DFT results

PET-OMAD-S (machine-learned potential) predicts that cesium barium bromide (CsBa$_2$Br$_5$) (I4/mcm, no. 140) has a shear modulus (VRH average) of 8.32 GPa, a VRH Young's modulus of 20.69 GPa, a stiffness matrix element C11 of 35.00 GPa, a stiffness matrix element C12 of 13.57 GPa, a stiffness matrix element C13 of 6.17 GPa and a stiffness matrix element C33 of 14.27 GPa.
PBEsol gives TaAlN (P4/nmm) a density of states within about 0.2 eV of the Fermi energy of 0.360 states/eV per atom.
PBE+U predicts that barium chromium oxide (Ba$_6$Cr$_5$O$_{15}$) (R32, no. 155) has an enthalpy of formation of -2.66 eV per atom.
SevenNet-0 (machine-learned potential) predicts that zirconium chromium nitride (Zr$_3$CrN$_4$) (Pm$\bar{3}$m, no. 221) has a K$_0$ of 283 GPa.